DFT results

| Crystal | Space group | Case | Theory | Remark | Result |
|---|---|---|---|---|---|
| Ni6Fe5Ge | - | (001) slab, ~10 Å thick, indexed on the ordered crystal's axes, outermost Fe replaced by Co | PBEsol | - | DOS near EF (about ±0.2 eV) 1.027 states/eV per atom; spin polarization ratio near the Fermi energy -57.48 %; largest on-site spin moment 2.590 μ_B |
| SnSr2Sb2(100) slab | P4/mbm | slab thickness = 12.3 Å | HSE06 | doubtful | DOS near EF (about ±0.2 eV) 0.179 states/eV per atom |
| WTa2ZrC4(100) slab | I-4m2 | slab thickness = 4.5 Å | PBEsol | doubtful | DOS near EF (about ±0.2 eV) 0.327 states/eV per atom |
| Ga2Mg | P63/mmc | - | optB88-vdW | - | DOS near EF (about ±0.2 eV) 0.265 states/eV per atom |
| NiPtO2 | R-3m | - | HSE06 | not the ground state | DOS near EF (about ±0.2 eV) 0.314 states/eV per atom; spin polarization ratio near the Fermi energy 80.93 %; largest on-site spin moment 1.337 μ_B |
| Pd3PtW2 | - | (110) slab, ~9 Å thick, indexed on the ordered crystal's axes, outermost Pd replaced by Ni | r2SCAN | - | DOS near EF (about ±0.2 eV) 0.629 states/eV per atom |
| La3Al3Si | Imm2 | (010) surface, 8.8 Å film | LDA | - | DOS near EF (about ±0.2 eV) 0.957 states/eV per atom |
| NbIr2Cu | - | (100) film, about 8 Å thick ({110} on the underlying tetragonal axes) | rev-vdW-DF2 | - | DOS near EF (about ±0.2 eV) 0.877 states/eV per atom |
| PtSi(110) slab | I4/mcm | slab thickness = 11.6 Å | PBEsol | - | DOS near EF (about ±0.2 eV) 0.258 states/eV per atom |
| ZrNiCuAl | F-43m | (110) surface, 8.6 Å film | HSE06 | - | DOS near EF (about ±0.2 eV) 0.454 states/eV per atom |
| CoIr | - | (010) slab, t_film ≈ 8 Å, surface ∥ parent {0001}_hex, Pt replacing the outermost Co | r2SCAN | - | DOS near EF (about ±0.2 eV) 1.050 states/eV per atom; spin polarization ratio near the Fermi energy 10.33 %; largest on-site spin moment 1.997 μ_B |
| Ir2Rh3 | P21/m | (010) surface, 5.7 Å film | HSE06 | doubtful | DOS near EF (about ±0.2 eV) 1.008 states/eV per atom |
| SnIr2Sc3(110) slab | P4/mmm | slab thickness = 8.8 Å | r²SCAN+D3(BJ)-ATM | - | DOS near EF (about ±0.2 eV) 0.605 states/eV per atom |
| Ag3Pd4 | - | (101) slab, ≈8-Å-thick layer, film plane {771} in the underlying cubic frame, outermost Ag exchanged for Au | optPBE-vdW | - | DOS near EF (about ±0.2 eV) 0.951 states/eV per atom |
| Rh2ScSi2(100) slab | I4/mmm | slab thickness = 7.9 Å | BLYP | - | DOS near EF (about ±0.2 eV) 0.545 states/eV per atom |
| TiNi4Al5 | P4/mmm | (110) surface, 6.0 Å film | r2SCAN | - | DOS near EF (about ±0.2 eV) 0.634 states/eV per atom |
| Ni7Ir3 | C2/m | - | r2SCAN | - | DOS near EF (about ±0.2 eV) 1.637 states/eV per atom |
| RhTaZr2(110) slab | P4/mmm | slab thickness = 7.0 Å | r²SCAN+rVV10 | - | DOS near EF (about ±0.2 eV) 1.314 states/eV per atom |
| MnSnAgTe3(001) slab | P21/m | slab thickness = 9.3 Å | HISS | - | DOS near EF (about ±0.2 eV) 0.163 states/eV per atom; spin polarization ratio near the Fermi energy 98.70 %; largest on-site spin moment 4.467 μ_B |
| AlFeMnMoV(11-20) slab | R3m | slab thickness = 6.1 Å | LDA | - | DOS near EF (about ±0.2 eV) 1.038 states/eV per atom |
| Ag4Au | - | (10-11) slab, ≈10-Å-thick layer, film plane {733} in the underlying cubic frame, outermost Ag exchanged for In | OFR2 | - | DOS near EF (about ±0.2 eV) 0.328 states/eV per atom |
| In6Sn7 | R-3m | (0001) surface, 10.1 Å film | WC | - | DOS near EF (about ±0.2 eV) 0.532 states/eV per atom |
| Hf2Sb | I4/mmm | - | LDA | - | DOS near EF (about ±0.2 eV) 0.835 states/eV per atom; ⟨vF⟩ 3.333 10⁵ m/s |
| TaSi2C3(110) slab | Cmc21 | slab thickness = 4.9 Å | PBEsol | - | DOS near EF (about ±0.2 eV) 0.396 states/eV per atom |